ZnAlPS [Pna21, #33] / HSE06 hybrid DFT / computed minimum direct energy gap 3.58 eV